* gaseous HfF4(PMe3), name: tetrafluoro(trimethylphosphine)hafnium: G0W0@ωB97X-D3(BJ)//ωB97X-D3(BJ) (remark: not checked against measurements) vertical ionization energy from occupied level 13 (counted from the HOMO, degenerate levels as one) 23.4 eV, vertical ionization energy from occupied level 14 (counted from the HOMO, degenerate levels as one) 25.2 eV, vertical ionization energy from occupied level 15 (counted from the HOMO, degenerate levels as one) 34.9 eV, vertical ionization energy from occupied level 16 (counted from the HOMO, degenerate levels as one) 35.6 eV
* otherwise H-saturated 4H-SiC(000-1), reaction GeH4(g) → GeH3* + H* (dissociative adsorption) at two neighbouring top atoms (bare C and bare C), 0.98 nm² cell: r²SCAN+rVV10 (remark: not checked against measurements) ΔE_ads before reaction (negative if bound) -0.26 eV, E(product) − E(separated reactants) -4.09 eV